Calculated properties

At the LDA level, a neutral Va<sub>Ge</sub> center in manganese iron germanide Mn<sub>5</sub>FeGe<sub>3</sub> [P6<sub>3</sub>/mcm, no. 193] (36-atom cell, from the pure elements) (remark: doubtful: it includes the strain energy of another functional's geometry) shows a formation energy of 2.00 eV.
At the PET-OMat-S (machine-learned potential) level, a neutral Ag vacancy in Pt3Ag2 [R-3m] (35-atom cell, Pt-rich) shows a formation energy of 0.74 eV.
According to HSE06, a neutral Hg<sub>Si</sub> center in Cu<sub>2</sub>HgSiSe<sub>2</sub>Te<sub>2</sub> [Fmm2, no. 42] (32-atom cell, from the pure elements) (remark: doubtful: it includes the strain energy of another functional's geometry) has a formation energy of 1.60 eV.
At the OFR2 level, a neutral Va<sub>C</sub> center (next to 3 Nb and 3 Ti) in niobium titanium carbide NbTi<sub>2</sub>C<sub>3</sub> [P-3m1, no. 164] (24-atom cell, from the pure elements) (remark: doubtful: it includes the strain energy of another functional's geometry) shows a formation energy of 1.09 eV.
At the LDA level, a neutral Va<sub>Zr</sub> center (14-fold site) in zirconium aluminum antimonide Zr<sub>5</sub>Al<sub>2</sub>Sb [Fmmm, no. 69] (32-atom cell, from the pure elements) (remark: doubtful: it includes the strain energy of another functional's geometry) shows a formation energy of 2.82 eV.
At the r²SCAN level, a neutral Mg<sub>i</sub> center in Mg-Co compound Mg<sub>4</sub>Co [I4/m, no. 87] (60-atom cell, Co-rich) (remark: doubtful: the cells may be in different spin or electronic states, so their differences needn't come from the stated change) shows a formation energy of 0.22 eV.
According to HSE06, a neutral Al vacancy in LaCuAlSi2 [I-4m2] (25-atom cell, from the pure elements) (remark: doubtful: it includes the strain energy of another functional's geometry) has a formation energy of 0.76 eV.
At the r²SCAN level, a neutral Va<sub>Hf</sub> center in hafnium zirconium iridium antimonide Hf<sub>3</sub>Zr<sub>3</sub>IrSb<sub>2</sub> [P31m, no. 157] (27-atom cell, from the pure elements) shows a formation energy of 2.73 eV.
According to LDA, a neutral Va<sub>Mg</sub> center (12-fold site) in Mg-Zr-Rh compound Mg<sub>2</sub>ZrRh [P4mm, no. 99] (32-atom cell, from the pure elements) (remark: doubtful: it includes the strain energy of another functional's geometry) has a formation energy of 1.60 eV.
According to LDA, a neutral Sc-on-In antisite in YSc3In2N6 [P-3m1] (36-atom cell, from the pure elements) (remark: doubtful: it includes the strain energy of another functional's geometry) has a formation energy of -4.31 eV.
According to SOGGA, a neutral O interstitial in SrMg2Ti2O7 [Imm2] (24-atom cell, from the pure elements) (remark: doubtful: it includes the strain energy of another functional's geometry) has a formation energy of 1.10 eV.
At the HSE06 level, a neutral Kr<sub>i</sub> center in strontium ruthenium iridium oxide SrRuIrO<sub>6</sub> [P312, no. 149] (27-atom cell, from the pure elements) (remark: doubtful: it includes the strain energy of another functional's geometry) shows a formation energy of 4.90 eV.
According to r²SCAN, a neutral Au vacancy (site 3 of 4) in PdAu9Ag2 [P4/mmm] (24-atom cell, from the pure elements) has a formation energy of 0.60 eV.
At the HSE06 level, a neutral Va<sub>Si</sub> center in vanadium rhodium silicide V<sub>5</sub>RhSi<sub>2</sub> [P-4m2, no. 115] (32-atom cell, from the pure elements) (remark: doubtful: it includes the strain energy of another functional's geometry) shows a formation energy of 4.62 eV.
At the r²SCAN level, a neutral Nb<sub>V</sub> center in vanadium niobium tantalum carbide V<sub>2</sub>NbTa<sub>2</sub>C<sub>5</sub> [R-3m, no. 166] (40-atom cell, from the pure elements) shows a formation energy of -0.15 eV.
At the r²SCAN level, a neutral Va<sub>O</sub> center (next to 1 Mo) in lanthanum molybdenum oxide La<sub>3</sub>MoO<sub>6</sub> [R-3, no. 148] (40-atom cell, from the pure elements) (remark: not the ground state) shows a formation energy of 6.19 eV.